Computed values

Mn2NF (Cm, No. 8) was studied in r2SCAN meta-GGA, where its magnetization M equals 0.0 μB per atom. Within r2SCAN meta-GGA, Li4Cr3Ti3V2O16 (Cm, No. 8) is found to have a magnetization M of 0.2 μB per atom. filled skutterudite CeRu4Sb12 was studied in r2SCAN meta-GGA, where its magnetization M equals 0.0 μB per atom. Within r²SCAN+rVV10, La2YO3 (C2/m, No. 12) is found to have a magnetization M of 0.0 μB per atom. TiV8W3 (P3m1) was studied in r2SCAN meta-GGA, where its magnetization M equals 0.0 μB per atom. Within r2SCAN meta-GGA, Ag3Ni3TeO8 (C2/m) (remark: the magnetic order is undecided) is found to have a magnetization M of 0.1 μB per atom. BiCu3Se4 (I-42m, No. 121) was studied in r2SCAN meta-GGA, where its magnetization M equals 0.0 μB per atom. Within HSEsol, Pb7BeSn8Te16 (Cm, No. 8) is found to have a magnetization M of 0.0 μB per atom. Within r²SCANh, Zn12SnGe5O24 (P1, No. 1) is found to have a magnetization M of 0.0 μB per atom. GaVO4 (Cmcm, No. 63) was studied in r²SCAN+U+rVV10, where its magnetization M equals 0.0 μB per atom. Cu2NiSnO4 (P2/m, No. 10) was studied in r2SCAN meta-GGA, where its magnetization M equals 0.0 μB per atom. Nb4WSe10 (Cmcm) was studied in r²SCAN+rVV10, where its magnetization M equals 0.0 μB per atom. LiNiNbO4 (P4_322, No. 95) was studied in r²SCAN+U (remark: the magnetic order is undecided), where its magnetization M equals 0.3 μB per atom. Within HSE06 hybrid DFT, TiTe7S8O32 (P1) is found to have a magnetization M of 0.0 μB per atom. Within r2SCAN meta-GGA, PtZr7O16 (P1, No. 1) is found to have a magnetization M of 0.0 μB per atom. Ba3CoO5 (I4/mcm, No. 140) was studied in r²SCAN+U, where its magnetization M equals 0.0 μB per atom.